With r2SCAN+rVV10, we obtain for hexagonal Hf(0001) deposited on tetragonal Ta2B(211), lattice match 2 a work of separation of 4.81 J/m², a shortest distance across of 2.38 Å and a contact potential of -0.00949 eV.

With r2SCAN+rVV10, we obtain for P-3m1 MgBe2N2(10-11) on P42/mnm TiO2(100) a work of separation of 1.16 J/m², a shortest distance across of 1.59 Å and an interface dipole of -1.58 eV.

Calculations on P21 HfZrO4(10-2) [ferroelectric hafnia (210)] on C2/c Nb2O5(100) with r2SCAN+rVV10 yield a work of separation of 1.92 J/m², a shortest distance across of 1.98 Å and an interface dipole of -0.688 eV.

Calculations on cubic ScPt3(110) deposited on hexagonal In2Se3(10-10) with r2SCAN+rVV10 (remark: this method failed a lab check: work of separation) yield a work of separation of 2.21 J/m².

Calculations on cubic Ni3Ge(110) deposited on cubic RbMnF3(110) with r2SCAN+rVV10 (remark: this method failed a lab check: work of separation) yield a work of separation of 0.979 J/m².

With r2SCAN+rVV10, we obtain for R3c Ag3AsSe3(11-20) on P63mc CdBr2(0001) [4H polytype] a work of separation of 0.191 J/m², a shortest distance across of 3.43 Å and an interface dipole of 0.165 eV.

Calculations on trigonal La2O3(0001) deposited on rhombohedral RbErO2(10-14), lattice match 2 with r2SCAN+rVV10 yield a work of separation of 0.949 J/m², a shortest distance across of 2.31 Å and an interface dipole of 1.69 eV.

With r2SCAN+rVV10 with HSE06 band edges, we obtain for an orthorhombic GeS(001)/monoclinic ScAl3N4(010) [wurtzite (11-20)] stack a valence offset (film less substrate) of 1.75 eV and a conduction offset (film less substrate) of -1.60 eV.

With r2SCAN+rVV10 with HSE06 band edges, we obtain for a cubic CdSe(110)/cubic InP(110) stack a valence offset (film less substrate) of -0.436 eV and a conduction offset (film less substrate) of -0.428 eV.

Calculations on rhombohedral Bi(0001) deposited on fcc Cu(111) with r2SCAN+rVV10 yield a work of separation of 1.23 J/m², a shortest distance across of 2.62 Å and a contact potential of -0.771 eV.

Calculations on In0.8125Al0.1875Sb/InSb on InSb(001) with HSE06 + SOC yield an electron barrier from the first layer into the second of -0.191 eV, a hole barrier from the first layer into the second of -0.0403 eV, a computed first layer's gap of 0.309 eV and a computed second layer's gap of 0.0771 eV.

Calculations on BiOCl on PbFI with r2SCAN+rVV10 with HSE06 band edges yield an electron barrier from the lower sheet into the upper of -0.513 eV.

With r2SCAN+rVV10 with HSE06 band edges, we obtain for antiperovskite Ti3InN(100) on a cubic AlAs(110) substrate (remark: this method failed a lab check: a barrier's change between two metals on one substrate) an electron barrier of 0.859 eV and a hole barrier of 1.12 eV.

With r²SCAN, we obtain for Zr3Te (space group I-4, No. 82) a computed band gap of 0.00 eV.

With a dielectric-dependent hybrid + SOC, we obtain for LaScO3/K0.5Ag0.5TaO3 on K0.5Ag0.5TaO3(001) a hole barrier from the first layer into the second of -0.203 eV, a computed first layer's gap of 6.21 eV and a computed second layer's gap of 3.58 eV.

Calculations on a chalcopyrite MgGeP2(001)/hexagonal InGaO3(11-20) stack, lattice match 2 with r2SCAN+rVV10 with HSE06 band edges yield a valence offset (film less substrate) of 2.23 eV and a conduction offset (film less substrate) of 1.02 eV.

With r2SCAN+rVV10 with HSE06 band edges, we obtain for Fm-3m TiN(100) on F-43m TiNiSn(100) (remark: this method failed a lab check: a barrier's change between two metals on one substrate) an electron barrier of -0.0313 eV and a hole barrier of 0.627 eV.

Calculations on the Co(0001)/SiO2(001) (α-cristobalite structure) interface with r2SCAN+rVV10 yield a spacing of 1.55 Å.

Calculations on cubic ScAs(100) deposited on cubic InP(110), lattice match 2 with r2SCAN+rVV10 yield a shortest distance across of 2.35 Å and an interface dipole of -0.0938 eV.

Calculations on rhombohedral Cs2O(10-14) deposited on tetragonal Ga2AsP(112) [zincblende (110)] with r2SCAN+rVV10 yield a work of separation of 0.625 J/m², a shortest distance across of 1.78 Å and an interface dipole of -2.36 eV.

Calculations on the Re(0001)/WO3(010) (monoclinic tungsten trioxide structure) interface with r2SCAN+rVV10 yield a spacing of 1.14 Å.

With r2SCAN+rVV10 with HSE06 band edges, we obtain for the Au(110)/monolayer HfS2 junction (remark: this method failed a lab check: a barrier's change between two contacts, against spectra) an electron barrier of 0.285 eV and a hole barrier of 1.77 eV.

Calculations on Al2Zr2O7 in contact with GaN with r2SCAN with hybrid band edges (remark: a learned potential made the glass) yield a hole barrier of 1.29 eV.

Calculations on cubic Bi2Sn2O7 with r²SCAN yield a computed least direct gap of 3.47 eV.